{"formula": "pyrochlore yttrium pyrogermanate", "sg": "Fd-3m, No. 227", "xc": "r²SCAN", "energy separation to the next conduction band at the CBM [eV]": 1.54, "minimum energy spacing between the highest and second-highest valence bands near the band edge [eV]": 0.00, "effective hole mass m_h* along the direction of smallest mass [m_0]": 2.58, "hole effective mass in the heaviest direction [m_0]": 2.58, "absolute VBM offset between spin channels [eV]": 0.00, "vertical energy spacing from the valence band edge to the next band below [eV]": 0.17}
{"formula": "monoclinic Li3Cu2Al5S10", "sg": "P21, No. 4", "xc": "r²SCAN", "energy separation to the next conduction band at the CBM [eV]": 0.41, "minimum energy spacing between the highest and second-highest valence bands near the band edge [eV]": 0.00, "effective hole mass m_h* along the direction of smallest mass [m_0]": 4.61, "hole effective mass in the heaviest direction [m_0]": 12.98, "absolute VBM offset between spin channels [eV]": 0.00, "vertical energy spacing from the valence band edge to the next band below [eV]": 0.02}
{"formula": "Ba2ZnAs2S6", "sg": "P21", "xc": "r²SCAN", "energy separation to the next conduction band at the CBM [eV]": 0.46, "minimum energy spacing between the highest and second-highest valence bands near the band edge [eV]": 0.00, "effective hole mass m_h* along the direction of smallest mass [m_0]": 2.64, "hole effective mass in the heaviest direction [m_0]": 8.48, "absolute VBM offset between spin channels [eV]": 0.00, "vertical energy spacing from the valence band edge to the next band below [eV]": 0.10}
{"formula": "monoclinic lithium tellurate", "sg": "C2/c, No. 15", "xc": "r²SCAN+rVV10", "energy separation to the next conduction band at the CBM [eV]": 1.79, "minimum energy spacing between the highest and second-highest valence bands near the band edge [eV]": 0.00, "effective hole mass m_h* along the direction of smallest mass [m_0]": 1.33, "hole effective mass in the heaviest direction [m_0]": 14.58, "absolute VBM offset between spin channels [eV]": 0.00, "vertical energy spacing from the valence band edge to the next band below [eV]": 0.29}
{"formula": "trigonal Ag3InF6", "sg": "P-31c, No. 163", "xc": "r²SCAN+rVV10", "energy separation to the next conduction band at the CBM [eV]": 2.37, "minimum energy spacing between the highest and second-highest valence bands near the band edge [eV]": 0.00, "effective hole mass m_h* along the direction of smallest mass [m_0]": 10.02, "absolute VBM offset between spin channels [eV]": 0.00, "vertical energy spacing from the valence band edge to the next band below [eV]": 0.00}
{"formula": "Si5O(AsO4)6", "sg": "R-3", "xc": "r²SCAN+rVV10", "energy separation to the next conduction band at the CBM [eV]": 1.46, "minimum energy spacing between the highest and second-highest valence bands near the band edge [eV]": 0.00, "effective hole mass m_h* along the direction of smallest mass [m_0]": 3.96, "hole effective mass in the heaviest direction [m_0]": 12.08, "absolute VBM offset between spin channels [eV]": 0.00, "vertical energy spacing from the valence band edge to the next band below [eV]": 0.00}
{"formula": "orthorhombic K3Mn2H2F5", "sg": "Immm, No. 71", "xc": "r²SCAN+rVV10", "energy separation to the next conduction band at the CBM [eV]": 0.16, "minimum energy spacing between the highest and second-highest valence bands near the band edge [eV]": 0.00, "effective hole mass m_h* along the direction of smallest mass [m_0]": 0.63, "hole effective mass in the heaviest direction [m_0]": 23.25, "absolute VBM offset between spin channels [eV]": 0.00, "vertical energy spacing from the valence band edge to the next band below [eV]": 0.09}
{"formula": "triclinic CaMg2Mn2(CN2)5", "sg": "P-1, No. 2", "xc": "r²SCAN+rVV10", "energy separation to the next conduction band at the CBM [eV]": 0.12, "minimum energy spacing between the highest and second-highest valence bands near the band edge [eV]": 0.04, "effective hole mass m_h* along the direction of smallest mass [m_0]": 3.63, "absolute VBM offset between spin channels [eV]": 0.00, "vertical energy spacing from the valence band edge to the next band below [eV]": 0.26}